First-principles data

free pair of neutral yttrium and cesium atoms, lowest electronic state found, head-on collision, by centre-of-mass energy; scalar-relativistic r2SCAN (remark: not checked against measurements); distance of closest approach at 1000 eV 0.707 angstrom; distance of closest approach at 3000 eV 0.502 angstrom
clean Si(001)-2×1, with its top layer of Ge, reaction P (adatom) + Ge (top layer) → P (top layer) + Ge (adatom) (an adatom's exchange into the top layer), 2.36 nm² cell; r2SCAN+rVV10 (remark: not checked against measurements); reaction energy (ΔE_rxn) -0.30 eV
borophosphosilicate glass with a 3:2:14 molar ratio of boron to phosphorus to silicon (model composition Si₂₈B₆P₄O₇₅), reaction B-O + NH3 → B-NH2 + H-O of one molecule with one B-O bond, at one 1.37 Å bond picked as typical, with the attacked B bonded to 3 O, and the leaving O to 1 B and 1 Si at an angle of 138° to the bond, before the molecule comes; r2SCAN+rVV10 (remark: the glass is a bond-switching model); partial charge of the attacked boron from Bader analysis 2.44 e; Bader charge of the leaving oxygen -1.64 e
a-In–Ga–Zn–O with cation ratio In:Ga:Zn = 1:3:6, O atom (bonded to 1 Ga and 2 Zn; 2.73 Å from the defect) at an O vacancy (charge 0; the missing O was bonded to 2 Ga and 1 Zn; nearest metals Ga at 1.3 Å, Ga at 1.7 Å, Zn at 2.3 Å, Ga at 3.1 Å and Zn at 3.1 Å); r2SCAN (remark: not checked against measurements; a learned potential made the glass; with the core hole its sign may differ); initial-state O 1s core-level binding energy shift relative to the O average in the defect-free film -0.17 eV; initial-state oxygen 1s core-electron binding energy minus that of the same atom without the defect 0.08 eV